Simulation summary

HSE06 on r²SCAN geometries predicts that an O atom (bonded to 2 In and 1 Zn; 3.31 Å from the defect) at an O vacancy holding two H (charge 0; as two H on metals; the missing O was bonded to 1 In, 1 Ga and 2 Zn; nearest metals In at 1.9 Å, Ga at 2.0 Å, Zn at 2.1 Å, Zn at 2.2 Å and Zn at 3.6 Å) in amorphous phase of In-Ga-Zn-O with 2:1:1 cation stoichiometry (remark: such values missed their lab check; a learned potential made the glass) has a C_Q (e²qQ/h) of ¹⁷O of 4.71 MHz. LAK on r²SCAN geometries gives an O atom (bonded to 3 Ga at 1.86 to 1.89 Å) (the lower in coupling of 2 such) in amorphous phase of In-Ga-Zn-O with 1:3:2 cation stoichiometry (non-defective cell, melt-quench realization 4) (remark: such values missed their lab check; a learned potential made the glass) a C_Q (e²qQ/h) of ¹⁷O of 5.54 MHz. HSE06 on r²SCAN geometries gives an O atom (bonded to 1 In, 1 Ga and 1 Zn; 3.59 Å from the defect) at interstitial H (charge +1; as a hydroxyl; nearest metals In at 2.5 Å, In at 2.7 Å, In at 2.8 Å, Zn at 2.8 Å and In at 2.9 Å) in amorphous phase of In-Ga-Zn-O with 2:1:2 cation stoichiometry (remark: such values missed their lab check; a learned potential made the glass; includes a lasting rearrangement of the glass) a C_Q (e²qQ/h) of ¹⁷O of 4.99 MHz. HSE06 on r²SCAN geometries predicts that an O atom (bonded to 3 In at 1.99 to 2.08 Å) in amorphous In-Zn oxide (In:Zn = 5:1) (defect-free, quenched sample 1) (remark: such values missed their lab check; a learned potential made the glass) has a C_Q (e²qQ/h) of ¹⁷O of 5.40 MHz. r²SCAN gives an O atom (bonded to 1 In, 2 Ga and 1 Zn at 1.83 to 2.15 Å) in a-InGaZnO₄ (non-defective cell, melt-quench realization 2) (remark: such values missed their lab check; a learned potential made the glass) a C_Q (e²qQ/h) of ¹⁷O of -2.72 MHz and an EFG tensor asymmetry of 0.61. HSE06 on r²SCAN geometries gives an O atom (bonded to 4 Zn; 3.44 Å from the defect) at an O vacancy (charge 0; the missing O was bonded to 1 Ga and 2 Zn; nearest metals Ga at 1.6 Å, Zn at 1.7 Å, Zn at 2.4 Å, Zn at 2.8 Å and Zn at 2.8 Å) in amorphous Ga-Zn oxide (Ga:Zn = 1:5) (remark: such values missed their lab check; a learned potential made the glass) a C_Q (e²qQ/h) of ¹⁷O of -2.32 MHz. HSE06 on r²SCAN geometries gives an O atom (bonded to 1 Ga and 2 Zn; 2.86 Å from the defect) at interstitial H (charge -1; as H on metal; nearest metals Zn at 1.6 Å, Zn at 1.9 Å, Zn at 2.6 Å, Zn at 2.8 Å and Zn at 2.9 Å) in amorphous phase of In-Ga-Zn-O with 1:1:4 cation stoichiometry (remark: such values missed their lab check; a learned potential made the glass; usually not the lowest form at this charge; includes a lasting rearrangement of the glass) a C_Q (e²qQ/h) of ¹⁷O of -4.72 MHz. r²SCAN gives an O atom (bonded to 3 In; to 3 In and 1 Zn without the defect; 3.12 Å from the defect) at an O vacancy (charge 0; the missing O was bonded to 2 In and 1 Zn; nearest metals In at 1.3 Å, In at 2.2 Å, Zn at 2.8 Å, Ga at 3.2 Å and In at 3.5 Å) in amorphous phase of In-Ga-Zn-O with 3:1:1 cation stoichiometry (remark: such values missed their lab check; a learned potential made the glass; includes a lasting rearrangement of the glass) a C_Q (e²qQ/h) of ¹⁷O of 4.04 MHz and an EFG tensor asymmetry of 0.70.